formula, system, theory, remark, mean radius R1 of the first coordination shell of Te [Å], off-centre displacement of tellurium [Å], average nearest-neighbor distance of the replaced atom in the undoped crystal [Å]
2H-WSe₂ (P63/mmc) doped on the Se site to Te/(Te + Se) = 6.25% (2.0×10²¹ cm⁻³), "bulk layered crystal, periodic array of neutral dopants, at the undoped r2SCAN+rVV10 lattice, site symmetry 3m", r2SCAN+rVV10, not checked against measurements, 2.700, 0.17, 2.533